Simulation summary

Compound, Space group, Case, Functional, Result
CdSiN2, I-42d, at 600 K, r2SCAN, third- to second-order force ratio F3/F2 in percent at classical thermal displacements 18; percent 4-phonon contribution to τ⁻¹ of heat-carrying phonons 10; coherence contribution to lattice thermal conductivity in percent 3
SbP5, Cm, at 300 K, r2SCAN+rVV10, third- to second-order force ratio F3/F2 in percent at classical thermal displacements 15; percent 4-phonon contribution to τ⁻¹ of heat-carrying phonons 11; coherence contribution to lattice thermal conductivity in percent 1
orthorhombic Ba2InLuSe5, Cmc21, 600 K, r2SCAN+rVV10, third- to second-order force ratio F3/F2 in percent at classical thermal displacements 30; percent 4-phonon contribution to τ⁻¹ of heat-carrying phonons 12; coherence contribution to lattice thermal conductivity in percent 17
18H-SiC, P3m1, at 600 K, r2SCAN, third- to second-order force ratio F3/F2 in percent at classical thermal displacements 14; percent 4-phonon contribution to τ⁻¹ of heat-carrying phonons 3; coherence contribution to lattice thermal conductivity in percent 3
Fe5O8, C2/m, at 600 K, r2SCAN+U, third- to second-order force ratio F3/F2 in percent at classical thermal displacements 23; percent 4-phonon contribution to τ⁻¹ of heat-carrying phonons 13; coherence contribution to lattice thermal conductivity in percent 22
rhombohedral AsCuSSi, R3m, 600 K, r2SCAN, third- to second-order force ratio F3/F2 in percent at classical thermal displacements 24; percent 4-phonon contribution to τ⁻¹ of heat-carrying phonons 24; coherence contribution to lattice thermal conductivity in percent 2
trigonal MgO6PtTe, P-31c, 600 K, r2SCAN, third- to second-order force ratio F3/F2 in percent at classical thermal displacements 17; percent 4-phonon contribution to τ⁻¹ of heat-carrying phonons 8; coherence contribution to lattice thermal conductivity in percent 6
monoclinic Ge7Si9, Pm, 600 K, r2SCAN, third- to second-order force ratio F3/F2 in percent at classical thermal displacements 20; percent 4-phonon contribution to τ⁻¹ of heat-carrying phonons 11
triclinic Cr2MoO6Si, P1, 300 K, r2SCAN+U, third- to second-order force ratio F3/F2 in percent at classical thermal displacements 13; percent 4-phonon contribution to τ⁻¹ of heat-carrying phonons 3; coherence contribution to lattice thermal conductivity in percent 2
BaTiGe2O7, C2, at 600 K, r2SCAN, third- to second-order force ratio F3/F2 in percent at classical thermal displacements 22; percent 4-phonon contribution to τ⁻¹ of heat-carrying phonons 15; coherence contribution to lattice thermal conductivity in percent 33
triclinic CuGe4O12Tb2, P-1, 600 K, r2SCAN, third- to second-order force ratio F3/F2 in percent at classical thermal displacements 21; percent 4-phonon contribution to τ⁻¹ of heat-carrying phonons 24; coherence contribution to lattice thermal conductivity in percent 26
orthorhombic Ag2AlF5, Immm, 300 K, r2SCAN, third- to second-order force ratio F3/F2 in percent at classical thermal displacements 19; percent 4-phonon contribution to τ⁻¹ of heat-carrying phonons 20; coherence contribution to lattice thermal conductivity in percent 19
cubic beryllium telluride (BeTe), F-43m, 300 K, r2SCAN, third- to second-order force ratio F3/F2 in percent at classical thermal displacements 17; percent 4-phonon contribution to τ⁻¹ of heat-carrying phonons 10; coherence contribution to lattice thermal conductivity in percent 0.00
orthorhombic CoCuGaO4, Imma, 300 K, r2SCAN+U, third- to second-order force ratio F3/F2 in percent at classical thermal displacements 17; percent 4-phonon contribution to τ⁻¹ of heat-carrying phonons 3; coherence contribution to lattice thermal conductivity in percent 1
monoclinic Ge3Mn2O8, C2/m, 600 K, r2SCAN+U, third- to second-order force ratio F3/F2 in percent at classical thermal displacements 18; percent 4-phonon contribution to τ⁻¹ of heat-carrying phonons 8; coherence contribution to lattice thermal conductivity in percent 13
Na4Mn2O5, Fddd, at 600 K, r2SCAN+U, third- to second-order force ratio F3/F2 in percent at classical thermal displacements 25; percent 4-phonon contribution to τ⁻¹ of heat-carrying phonons 13; coherence contribution to lattice thermal conductivity in percent 17